Within r2SCAN, Na2HgHfF8 (P222, #16) is found to have a V/N of 13.0 Å^3/atom.

Within r2SCAN, NaAu2 (Fd-3m) is found to have a theoretical density of 11.46 g cm⁻³, an energy relative to competing phases of -76 meV atom⁻¹, an atomisation energy per atom of 3.03 eV/atom and a density of states at the Fermi level of 0.25 per eV per atom.

Zr2AsTe2 (R-3m, #166) was studied in r2SCAN+rVV10, where its formation energy equals -1.19 eV/atom.

Within r2SCAN, Mn8Ir2Pt7Ga2 (I4mm, #107) is found to have a maximum on-site magnetic moment of 4.07 μB, a saturation magnetisation μ_0M_s of 0.00 T, an absolute value of the spin polarization at E_F of 0.0 % and an energy of the lowest non-ferromagnetic order relative to the ferromagnetic state of -129 meV per magnetic atom.